Q: What does r²SCAN give for cubic silicon (Si) in No. 227 (under hydrostatic tension)?
A: The length of the most stretched Si–Si bond at 0% mean linear strain is 2.356 angstrom, the length of the most stretched Si–Si bond at 0.8% mean linear strain is 2.374 angstrom, the length of the most stretched Si–Si bond at 2% mean linear strain is 2.403 angstrom, the length of the most stretched Si–Si bond at 4% mean linear strain is 2.450 angstrom, the length of the most stretched Si–Si bond at 6% mean linear strain is 2.497 angstrom and the length of the most stretched Si–Si bond at 8% mean linear strain is 2.544 angstrom.

Q: What does r²SCAN give for WSi2 in I4/mmm (C11b structure, in biaxial tension in (001), equal strains in the plane, free along its normal)?
A: The Si–Si bond length (most elongated bond, biaxial strain ε = 0%) is 2.628 angstrom, the Si–Si bond length (most elongated bond, biaxial strain ε = 0.8%) is 2.644 angstrom, the Si–Si bond length (most elongated bond, biaxial strain ε = 2%) is 2.667 angstrom, the Si–Si bond length (most elongated bond, biaxial strain ε = 4%) is 2.706 angstrom, the Si–Si bond length (most elongated bond, biaxial strain ε = 6%) is 2.745 angstrom and the Si–Si bond length (most elongated bond, biaxial strain ε = 8%) is 2.784 angstrom.